DFT results

Ni-Ag-Cu-In compound NiAgCu2In8 (C222, No. 21), Co substituting for Cu (next to 8 In and 2 Ni), 1 in 6 by r2SCAN meta-GGA => lattice constant a 5.331 Å, lattice constant b 9.393 Å, lattice constant c 9.480 Å, mean distance from the doped site to its 10 nearest neighbours 2.715 Å, change in volume per atom -0.598 %
HfAt4 (P-1, No. 2), neutral At vacancy (2-fold site), 30-atom cell by r²SCAN+D3(BJ) => net spin moment of the cell 1 μB, largest spin moment on one atom 0.310 μB